DFT results

At the r2SCAN on HSE06 geometries level, Si on Ga's site next to a vacancy of As in zinc-blende GaAs (F-43m) (charge +1, spin 1/2, about Cs symmetry, nucleus: As with 4 Ga at 2.45 to 2.46 Å, 6.18 Å from the atom with the most spin, mean of 2 alike) (remark: this charge is never the stable one) shows a quadrupole coupling constant e²qQ/h of ⁷⁵As of 9.70 MHz and an atomic spin population (Voronoi partitioning) of 0.017 electrons.